Q: What does DFT-r2SCAN give for EuNi2Si2 (I4/mmm, No. 139)?
A: The net magnetic moment is 0.00 μB/atom.

Task: estimate the DFT-r2SCAN result for Li5ScO4 (P2/m).
Answer: net magnetic moment 0.00 μB/atom

Q: What does DFT-r2SCAN give for Mg2Ni5CuB (I4mm, No. 107)?
A: The net magnetic moment is 0.00 μB/atom.

Task: estimate the DFT-r2SCAN result for α-Ti (P63/mmc).
Answer: net magnetic moment 0.00 μB/atom

Q: What does r2SCAN+rVV10 give for NbReO6 (P4)?
A: The net magnetic moment is 0.00 μB/atom.

Task: estimate the DFT-r2SCAN result for LaOs2B2 (Fddd, No. 70).
Answer: net magnetic moment 0.00 μB/atom

Q: What does DFT-r2SCAN give for La2Ru2Pb (Cmmm, No. 65) (remark: the magnetic order is undecided)?
A: The net magnetic moment is 0.00 μB/atom.

Task: estimate the vdW-DF-cx result for IF5 (I4, No. 79).
Answer: net magnetic moment 0.00 μB/atom

Task: estimate the DFT-r2SCAN result for La2Al4H (P-4m2, No. 115).
Answer: net magnetic moment 0.12 μB/atom

Task: estimate the DFT (LDA) result for V7W3Si6 (P-62m, No. 189).
Answer: net magnetic moment 0.00 μB/atom

Task: estimate the DFT-r2SCAN result for MoSBr (F-43m).
Answer: net magnetic moment 0.00 μB/atom

Task: estimate the DFT-r2SCAN result for Pt3Ga7 (Im-3m).
Answer: net magnetic moment 0.00 μB/atom

Task: estimate the DFT-r2SCAN result for LiRhSe2 (R-3m).
Answer: net magnetic moment 0.00 μB/atom

Q: What does r2SCAN+rVV10 give for Li2CeN2 (P-3m1)?
A: The net magnetic moment is 0.00 μB/atom.

Q: What does r2SCAN+rVV10 give for TiTa5S (P4/nmm, No. 129)?
A: The net magnetic moment is 0.00 μB/atom.

Task: estimate the PBE0 result for Tl2TiF6 (P-3m1, No. 164).
Answer: net magnetic moment 0.00 μB/atom

Q: What does r2SCAN+rVV10 give for ZrNF (R-3m, No. 166)?
A: The net magnetic moment is 0.00 μB/atom.

Task: estimate the DFT-r2SCAN result for Zr2Pt2In (P4/mbm, No. 127).
Answer: net magnetic moment 0.00 μB/atom

Task: estimate the DFT-HSE06 result for BaCu2AsF (R-3m, No. 166).
Answer: net magnetic moment 0.00 μB/atom

Task: estimate the DFT-r2SCAN result for Tb2Mo4Al3C3 (C2/m, No. 12) (remark: 4f moments left out).
Answer: net magnetic moment 0.00 μB/atom

Task: estimate the r2SCAN+rVV10 result for BPSe2S2 (P-4).
Answer: net magnetic moment 0.00 μB/atom

Task: estimate the DFT-r2SCAN result for Na3Al3(PO4)4 (C2/c, No. 15).
Answer: net magnetic moment 0.00 μB/atom

Q: What does DFT-r2SCAN give for SrTaN2 (R-3m, No. 166)?
A: The net magnetic moment is 0.00 μB/atom.

Task: estimate the DFT-r2SCAN result for Y3Ni8 (P-4m2, No. 115) (remark: the magnetic order is undecided).
Answer: net magnetic moment 0.11 μB/atom

Task: estimate the DFT-r2SCAN result for ErAcAl4 (P6/mmm, No. 191) (remark: 4f moments left out).
Answer: net magnetic moment 0.00 μB/atom

Task: estimate the DFT-PBE result for Th (Fm-3m, No. 225).
Answer: net magnetic moment 0.00 μB/atom

Task: estimate the DFT-r2SCAN result for ZnAl (R-3m, No. 166).
Answer: net magnetic moment 0.00 μB/atom

Task: estimate the r2SCAN+rVV10 result for TiO2(B) (C2/m, No. 12).
Answer: net magnetic moment 0.00 μB/atom

Q: What does r2SCAN+rVV10 give for K2PtF6 (P-3m1, No. 164)?
A: The net magnetic moment is 0.00 μB/atom.

Task: estimate the DFT-r2SCAN result for LuNiBC (P4/nmm).
Answer: net magnetic moment 0.00 μB/atom

Q: What does DFT-r2SCAN give for Hf2S (P63/mmc)?
A: The net magnetic moment is 0.00 μB/atom.

Task: estimate the DFT-r2SCAN result for Sc3SnN (Pm-3m).
Answer: net magnetic moment 0.00 μB/atom